When an O atom (bonded to 2 In and 2 Zn; 2.86 Å from the defect) at an O vacancy (charge +2; the missing O was bonded to 1 In and 3 Zn; nearest metals Zn at 1.8 Å, Zn at 2.0 Å, In at 2.7 Å, Zn at 2.7 Å and In at 3.3 Å) in indium zinc oxide (amorphous, 2 In per 1 Zn) is calculated with LAK on r²SCAN geometries (remark: such values missed their lab check; a learned potential made the glass), the C_Q (e²qQ/h) of ¹⁷O is 2.89 MHz.
We ran LAK on r²SCAN geometries on an O atom (bonded to 1 In and 2 Ga; 2.81 Å from the defect) at an O vacancy holding one H (charge -1; as H on metal; the missing O was bonded to 3 Ga; nearest metals Ga at 1.8 Å, Ga at 1.8 Å, Ga at 2.0 Å, Ga at 3.3 Å and Ga at 3.6 Å) in indium gallium oxide (amorphous, 1 In per 5 Ga) (remark: such values missed their lab check; a learned potential made the glass; metals trap two of the electrons, and in HSE06 such forms are almost never as stable as charge +1) and found that its C_Q (e²qQ/h) of ¹⁷O is 4.71 MHz.
We ran LAK on r²SCAN geometries on an O atom (bonded to 3 In; 2.92 Å from the defect) at interstitial H (charge -1; as a hydroxyl; nearest metals In at 2.7 Å, In at 2.7 Å, In at 2.7 Å, In at 2.8 Å and Ga at 3.1 Å) in amorphous InGaZnO_x (In/Ga/Zn molar ratio 3/1/1) (remark: such values missed their lab check; a learned potential made the glass; metals trap two of the electrons, and in HSE06 such forms are almost never as stable as charge +1; includes a lasting rearrangement of the glass) and found that its C_Q (e²qQ/h) of ¹⁷O is 4.24 MHz.
When an O atom (bonded to 2 Ga and 1 Zn; 3.58 Å from the defect) at interstitial H (charge +1; as a hydroxyl; nearest metals Zn at 2.3 Å, Zn at 2.4 Å, Ga at 2.6 Å, Zn at 2.7 Å and Zn at 3.1 Å) in gallium zinc oxide (amorphous, 1 Ga per 2 Zn) is calculated with LAK on r²SCAN geometries (remark: such values missed their lab check; a learned potential made the glass; includes a lasting rearrangement of the glass), the C_Q (e²qQ/h) of ¹⁷O is 3.58 MHz.
We ran r²SCAN on an O atom (bonded to 4 Zn at 1.93 to 2.11 Å) in amorphous InGaZnO_x (In/Ga/Zn molar ratio 1/3/6) (non-defective cell, melt-quench realization 7) (remark: such values missed their lab check; a learned potential made the glass) and found that its C_Q (e²qQ/h) of ¹⁷O is 1.49 MHz and its electric field gradient asymmetry parameter is 0.35.
We ran LAK on r²SCAN geometries on an O atom (bonded to 2 In and 1 Zn; 3.84 Å from the defect) at an O vacancy (charge +2; the missing O was bonded to 2 In and 2 Zn; nearest metals Zn at 2.3 Å, In at 2.3 Å, In at 2.3 Å, Zn at 2.8 Å and Zn at 3.2 Å) in amorphous InGaZnO_x (In/Ga/Zn molar ratio 1/1/2) (remark: such values missed their lab check; a learned potential made the glass) and found that its C_Q (e²qQ/h) of ¹⁷O is 5.13 MHz.
When an O atom (bonded to 2 In and 2 Ga at 1.90 to 2.30 Å) in amorphous InGaZnO_x (In/Ga/Zn molar ratio 2/3/1) (non-defective cell, melt-quench realization 6) is calculated with HSE06 on r²SCAN geometries (remark: such values missed their lab check; a learned potential made the glass), the C_Q (e²qQ/h) of ¹⁷O is 3.10 MHz.
When an O atom (bonded to 3 Ga; to 1 In and 2 Ga without the defect; 2.79 Å from the defect) at interstitial H (charge -1; as a hydroxyl; nearest metals Ga at 2.3 Å, Ga at 2.5 Å, Ga at 2.5 Å, Ga at 2.6 Å and Ga at 2.7 Å) in amorphous In-Ga-Zn oxide (In:Ga:Zn = 1:4:1) is calculated with HSE06 on r²SCAN geometries (remark: such values missed their lab check; a learned potential made the glass; it may ionize in a larger cell; metals trap two of the electrons, and in HSE06 such forms are almost never as stable as charge +1), the C_Q (e²qQ/h) of ¹⁷O is 5.69 MHz.
We ran r²SCAN on an O atom (of a hydroxyl; neighbours Zn at 2.04 Å (which has 5 O), Zn at 2.08 Å (4 O), In at 2.26 Å (5 O); H at 0.989 Å; 0.99 Å from the defect) at interstitial H (charge -1; as a hydroxyl; nearest metals Zn at 2.4 Å, Zn at 2.5 Å, In at 2.7 Å, In at 2.9 Å and In at 3.0 Å) in amorphous InGaZnO_x (In/Ga/Zn molar ratio 2/1/2) (remark: such values missed their lab check; a learned potential made the glass; it may ionize in a larger cell; metals trap two of the electrons, and in HSE06 such forms are almost never as stable as charge +1; includes a lasting rearrangement of the glass) and found that its C_Q (e²qQ/h) of ¹⁷O is -4.06 MHz and its electric field gradient asymmetry parameter is 0.44.
We ran LAK on r²SCAN geometries on an O atom (bonded to 2 Ga and 1 Zn; 2.66 Å from the defect) at interstitial H (charge -1; as a hydroxyl; nearest metals Ga at 2.4 Å, Ga at 2.6 Å, Ga at 2.8 Å, Ga at 2.9 Å and Ga at 3.1 Å) in gallium zinc oxide (amorphous, 2 Ga per 1 Zn) (remark: such values missed their lab check; a learned potential made the glass; metals trap two of the electrons) and found that its C_Q (e²qQ/h) of ¹⁷O is 5.28 MHz.
When an O atom (bonded to 2 Ga and 1 Zn; 2.10 Å from the defect) at an O vacancy holding two H (charge +2; as one H on metal and a hydroxyl; the missing O was bonded to 2 Ga and 1 Zn; nearest metals Ga at 1.8 Å, Ga at 2.1 Å, Zn at 2.5 Å, Ga at 2.9 Å and Ga at 3.1 Å) in amorphous Ga-Zn oxide (Ga:Zn = 5:1) is calculated with r²SCAN (remark: such values missed their lab check; a learned potential made the glass), the C_Q (e²qQ/h) of ¹⁷O is -4.70 MHz and the electric field gradient asymmetry parameter is 0.43.
We ran r²SCAN on an O atom (bonded to 2 In and 2 Zn; 2.98 Å from the defect) at interstitial H (charge -1; as H on metal; nearest metals Zn at 1.7 Å, Zn at 1.7 Å, Zn at 2.5 Å, Zn at 2.7 Å and In at 3.0 Å) in amorphous InGaZnO_x (In/Ga/Zn molar ratio 2/1/3) (remark: such values missed their lab check; a learned potential made the glass; usually not the lowest form at this charge; includes a lasting rearrangement of the glass) and found that its C_Q (e²qQ/h) of ¹⁷O is 2.40 MHz and its electric field gradient asymmetry parameter is 0.41.
When an O atom (bonded to 3 In; 3.55 Å from the defect) at an O vacancy (charge +2; the missing O was bonded to 3 In and 1 Ga; nearest metals In at 2.3 Å, Ga at 2.4 Å, In at 2.5 Å, In at 3.2 Å and Ga at 3.5 Å) in indium gallium oxide (amorphous, 2 In per 1 Ga) is calculated with HSE06 on r²SCAN geometries (remark: such values missed their lab check; a learned potential made the glass), the C_Q (e²qQ/h) of ¹⁷O is 5.81 MHz.
When an O atom (bonded to 1 Ga and 2 Zn; 2.70 Å from the defect) at an O vacancy (charge +2; the missing O was bonded to 1 In and 2 Ga; nearest metals Ga at 2.0 Å, In at 2.6 Å, Zn at 2.8 Å, Ga at 2.8 Å and Ga at 3.2 Å) in low-density a-InGaZnO4 (ρ = 5.24 g/cm³) is calculated with LAK on r²SCAN geometries (remark: such values missed their lab check; a learned potential made the glass; includes a lasting rearrangement of the glass), the C_Q (e²qQ/h) of ¹⁷O is 4.75 MHz.
We ran HSE06 on r²SCAN geometries on an O atom (bonded to 1 In and 2 Ga; 2.60 Å from the defect) at an O vacancy with one H 4.3 Å away (charge -1; as H on metal; the missing O was bonded to 1 In and 2 Ga; the metals nearest to the vacant site are Ga at 1.6 Å, Ga at 1.7 Å, In at 1.8 Å, Ga at 2.7 Å and Ga at 4.2 Å) in amorphous In-Ga oxide (In:Ga = 1:1) (remark: such values missed their lab check; a learned potential made the glass; metals trap two of the electrons, and in HSE06 such forms are almost never as stable as charge +1) and found that its C_Q (e²qQ/h) of ¹⁷O is 4.77 MHz.
When an O atom (bonded to 1 In, 2 Ga and 1 Zn at 1.98 to 2.14 Å) in amorphous InGaZnO_x (In/Ga/Zn molar ratio 1/3/2) (non-defective cell, melt-quench realization 6) is calculated with r²SCAN (remark: such values missed their lab check; a learned potential made the glass), the C_Q (e²qQ/h) of ¹⁷O is -1.16 MHz and the electric field gradient asymmetry parameter is 0.77.
When an O atom (bonded to 3 In and 1 Zn at 2.11 to 2.37 Å) in amorphous InGaZnO_x (In/Ga/Zn molar ratio 3/2/1) (non-defective cell, melt-quench realization 4) is calculated with HSE06 on r²SCAN geometries (remark: such values missed their lab check; a learned potential made the glass), the C_Q (e²qQ/h) of ¹⁷O is 5.56 MHz.
When an O atom (of a hydroxyl; neighbours Ga at 1.92 Å (which has 5 O), Ga at 1.96 Å (3 O); H at 0.976 Å; 0.98 Å from the defect) at interstitial H (charge -1; as a hydroxyl; nearest metals Ga at 2.4 Å, Ga at 2.5 Å, Ga at 2.7 Å, Ga at 2.9 Å and Ga at 3.2 Å) in Ga2O3 (amorphous) is calculated with r²SCAN (remark: such values missed their lab check; a learned potential made the glass; metals trap two of the electrons; includes a lasting rearrangement of the glass; the sign means little, as η is near 1), the C_Q (e²qQ/h) of ¹⁷O is 6.32 MHz and the electric field gradient asymmetry parameter is 0.84.
We ran LAK on r²SCAN geometries on an O atom (bonded to 3 In and 1 Zn; 2.86 Å from the defect) at interstitial H (charge +1; as a hydroxyl; nearest metals Zn at 2.3 Å, Zn at 2.4 Å, Zn at 2.5 Å, In at 2.6 Å and Zn at 2.7 Å) in indium zinc oxide (amorphous, 1 In per 2 Zn) (remark: such values missed their lab check; a learned potential made the glass; includes a lasting rearrangement of the glass) and found that its C_Q (e²qQ/h) of ¹⁷O is -2.48 MHz.
We ran LAK on r²SCAN geometries on an O atom (bonded to 1 In and 3 Zn; 3.03 Å from the defect) at an O vacancy (charge +2; the missing O was bonded to 2 In and 2 Zn; nearest metals In at 2.2 Å, Zn at 2.2 Å, In at 2.4 Å, Zn at 2.5 Å and Zn at 3.2 Å) in indium zinc oxide (amorphous, 1 In per 5 Zn) (remark: such values missed their lab check; a learned potential made the glass; the structure isn't a minimum in HSE06) and found that its C_Q (e²qQ/h) of ¹⁷O is -1.58 MHz.
We ran r²SCAN on an O atom (of a hydroxyl; neighbours Ga at 1.89 Å (which has 4 O), Ga at 1.92 Å (4 O); H at 0.982 Å; 0.98 Å from the defect) at interstitial H (charge +1; as a hydroxyl; nearest metals Ga at 2.4 Å, Ga at 2.5 Å, Ga at 2.6 Å, Zn at 2.9 Å and Zn at 3.1 Å) in amorphous Ga-Zn oxide (Ga:Zn = 1:1) (remark: such values missed their lab check; a learned potential made the glass; includes a lasting rearrangement of the glass) and found that its C_Q (e²qQ/h) of ¹⁷O is 7.16 MHz and its electric field gradient asymmetry parameter is 0.69.
We ran HSE06 on r²SCAN geometries on an O atom (bonded to 2 In and 1 Ga; 3.48 Å from the defect) at interstitial H (charge -1; as H on metal; nearest metals Zn at 1.6 Å, Zn at 1.8 Å, Zn at 2.9 Å, In at 3.3 Å and Ga at 3.5 Å) in amorphous InGaZnO_x (In/Ga/Zn molar ratio 1/2/1) (remark: such values missed their lab check; a learned potential made the glass; usually not the lowest form at this charge; includes a lasting rearrangement of the glass) and found that its C_Q (e²qQ/h) of ¹⁷O is 5.66 MHz.
When an O atom (bonded to 2 In and 1 Ga at 1.85 to 2.17 Å) in amorphous In-Ga-Zn oxide (In:Ga:Zn = 4:1:1) (defect-free, quenched sample 7) is calculated with HSE06 on r²SCAN geometries (remark: such values missed their lab check; a learned potential made the glass), the C_Q (e²qQ/h) of ¹⁷O is 5.48 MHz.